DFT results

Within DFT-PBEsol, Y4CaBaO8 (space group F-43m, cubic) is found to have a bulk modulus of 115 GPa. Within DFT-PBEsol, SnAgBaNaS4 (space group I-4, tetragonal) (at a pressure of 2 GPa) is found to have a lowest optical phonon at the zone centre (negative if imaginary) of 35.90 cm⁻¹, a mean electronic relative permittivity of 6.255, a long-wavelength refractive index (mean over directions) of 2.501 and a birefringence (extraordinary less ordinary index) of -0.154. Within DFT-r2SCAN, CoLaSi3 (space group I4mm, tetragonal) is found to have a resistivity at 300 K of 28.1 μΩ cm. Cr3Nb (space group Immm, orthorhombic) was studied in HSE12s, where its lowest optical phonon at the zone centre (negative if imaginary) equals 194.6 cm⁻¹. Within MS2, CdSe (cadmium selenide) (space group Fm-3m, cubic) ((110) in-plane biaxial strain of +2.4%) is found to have a density of states within about 0.2 eV of the Fermi level of 0.158 states/eV per atom, a mean Fermi velocity of 3.556 10⁵ m/s, an energy relative to the unstrained cell of 8.724 meV/atom and a mean in-plane stress, positive in tension of 2.580 GPa. Within DFT-HSE06, SnWNbP (space group Imm2, orthorhombic) is found to have a formation energy of -0.19 eV per atom. Within PET-OMat-S (machine-learned potential), NiAgYGe2 (space group I-4m2, tetragonal) is found to have a volume of 18.0 Å³ per atom. Within DFT (LDA), In2ZnTi2Zr (space group I4/mmm, tetragonal) (remark: doubtful: it includes the strain energy of another functional's geometry) is found to have a formation energy of -0.26 eV per atom. Within WC, cubic copper(I) nitride (+2.25% (001) biaxial strain, out-of-plane dimension fixed) is found to have a calculated band gap of 0.30 eV. When unstrained Cu3N (Pm-3m) is measured, the band gap is 1.75 eV. Within DFT-PBEsol, ordered Ga0.5Al0.5O (space group R-3m, rhombohedral) (-2.4% uniaxial deformation along [1-100]) is found to have a density of states within about 0.2 eV of the Fermi level of 0.020 states/eV per atom, an energy relative to the unstrained cell of 5.970 meV/atom and a uniaxial stress, positive in tension of -7.795 GPa. Within r2SCAN+rVV10, PbGeS2 (space group Amm2, orthorhombic) is found to have a formation energy of -0.48 eV per atom. Within rev-vdW-DF2, PtPd (space group Pmmn) is found to have a volume of 15.1 Å³ per atom. ZrSi2Ge3 (space group P3m1, trigonal) was studied in HISS+SOC, where its calculated band gap equals 0.26 eV. Rh2LaSi2N (space group I4/mmm, tetragonal) ((100) in-plane biaxial strain of +1.5%) was studied in DFT-HSE06, where its calculated band gap equals 0.00 eV. Within DFT (LDA), Ti3Ir2PtAl3 (space group P-62m) is found to have a lowest optical phonon at the zone centre (negative if imaginary) of 93.79 cm⁻¹. Within r2SCAN+rVV10, K2TeBr3Cl3 (space group Cm, monoclinic) is found to have a formation energy of -1.43 eV per atom. Within DFT-r2SCAN, Ga2NiRhSr (space group I-4m2, tetragonal) is found to have a calculated band gap of 0.00 eV. Within WC, ZnCd2MgSe4 (space group R3m, rhombohedral) is found to have a mean electron effective mass of 0.09 electron masses. Within MACE-MPA-0 (machine-learned potential), SnRhCoMn (space group Pmmm, orthorhombic) is found to have a shear modulus (Hill average) of 70.62 GPa, a Young's modulus (Hill average) of 186.7 GPa, a Poisson's ratio (Hill average) of 0.322, a longitudinal speed of sound in a polycrystal of 5.311 km/s, a transverse speed of sound in a polycrystal of 2.724 km/s and an elastic Debye temperature of 371.4 K. GaNbO4 (gallium niobate) (space group I-4m2, tetragonal) (keeping the AlNbO4 lattice) was studied in DFT-HSE06, where its calculated band gap equals 3.13 eV. Within DFT-r2SCAN, Zn10PtPd (space group C2/m, monoclinic) is found to have a lowest optical phonon at the zone centre (negative if imaginary) of 62.79 cm⁻¹. 2H-SiC (space group P63mc) (+1.5% biaxial strain in the (11-20) plane, other dimensions held) was studied in DFT-r2SCAN, where its energy relative to the unstrained cell equals 8.429 meV/atom and its mean in-plane stress, positive in tension equals 8.548 GPa. In4GeSb2Se (space group I-42m, tetragonal) (keeping the In4GeSb2Te lattice) was studied in DFT-PBEsol (remark: without LO-TO splitting), where its highest zone-center phonon frequency equals 204 cm⁻¹. Within DFT-r2SCAN, Zn2CdMgO4 (space group R3m, rhombohedral) is found to have a calculated band gap of 0.98 eV. Within TM, In6Sb3Te2Se (space group C2/m, monoclinic) is found to have a volume of 27.2 Å³ per atom. Within DFT-r2SCAN, Ba2ScHfO6 (space group Fm-3m) is found to have a density of 6.759 g/cm³, a mean distance to the nearest neighbour of 2.251 Å, a lattice constant a of 8.358 Å and a mean distance from the Hf site to its 6 nearest neighbours of 2.070 Å. Within WC, PbAgLa (space group P6_3mc, hexagonal) is found to have a density of states within about 0.2 eV of the Fermi level of 0.194 states/eV per atom. Within DFT-HSE06, InPt2Y2 (space group Immm, orthorhombic) is found to have a calculated band gap of 0.00 eV. ordered Hf1.5Zr0.5Al (space group P-3m1, trigonal) (keeping the Hf3NbAl2 lattice) was studied in DFT-r2SCAN, where its resistivity from phonons at 300 K (in the basal plane) equals 54.70 μΩ cm, its resistivity from phonons at 300 K (along c) equals 33.03 μΩ cm, its electron-phonon coupling constant λ equals 0.648 and its electrons' mean free path at 300 K equals 2.913 nm. BiPO4 (bismuth phosphate) (space group I4_1/a, tetragonal) was studied in PET-OMAD-S (machine-learned potential), where its elastic constant C44 equals 38.95 GPa, its Poisson's ratio (Hill average) equals 0.380, its longitudinal speed of sound in a polycrystal equals 5.169 km/s, its transverse speed of sound in a polycrystal equals 2.272 km/s and its elastic Debye temperature equals 336.3 K. Within LAK, Hg3CdSSe2Te (space group Cm, monoclinic) (remark: doubtful: it includes the strain energy of another functional's geometry) is found to have an energy of mixing from Cd4SSe2Te and Hg4SSe2Te in the I-42m structure of 2.849 meV/atom. PdY (space group Cmcm, orthorhombic) was studied in MEAM (force field), where its lowest optical phonon at the zone centre (negative if imaginary) equals 12.26 cm⁻¹.